Simulation summary

bixbyite In$_{2}$O$_{3}$, point defect O$_\text{i}$, q = -1, S = 1/2, approximately C1 symmetry / PBEsol on HSE06 geometries (remark: this charge is never the stable one) / total indium spin population 0.00 electrons / total oxygen spin population 1.00 electrons